First-principles data

| formula | space group | method | remark | result |
|---|---|---|---|---|
| monoclinic La₈CoRuIr₂ | P2/m, monoclinic | r²SCAN | - | states at the Fermi level 0.73 per eV per atom |
| V2Ni9Zn | P4/mmm | r²SCAN | - | net magnetic moment 0.0 μB per atom |
| HfRhPtCu | Pmmm | r²SCAN | metallic, and in good metals electrons carry most of the heat | bulk over shear modulus 2.26; longitudinal sound speed 4.76 km/s; transverse sound speed 2.51 km/s; mean sound speed 2.81 km/s; Debye temperature 339 K; minimum lattice thermal conductivity 0.90 W/(m K) |
| YP5 | P21/m | r²SCAN | - | mean Bader basin volume (Y) 15.7 Å³; mean Bader basin volume (P) 21.4 Å³ |
| monoclinic PdSnS₃ | C2/m, monoclinic | r2SCAN with spin–orbit coupling | - | valence spin splitting 0.00 meV; valence spin splitting coefficient α 0.00 eV Å; conduction spin splitting 0.00 meV; conduction spin splitting coefficient α 0.00 eV Å |
| orthorhombic ordered YSb₀.₂₅As₀.₇₅ | Cmmm, orthorhombic | r2SCAN+rVV10 | - | shear modulus 52.8 GPa; Young's modulus 129 GPa; Poisson ratio 0.22; density 5.67 g/cm³; hydrostatic bulk modulus 78.1 GPa; universal anisotropy index 0.64 |
| triclinic C₁₃H₁₀CdFNO₅ | P-1, triclinic | HSE | - | calculated band gap 4.3 eV |
| SrAg9Bi2 | R-3m | r²SCAN | - | quadrupole coupling size (Bi) 251 MHz; highest NQR line (Bi) 41.9 MHz |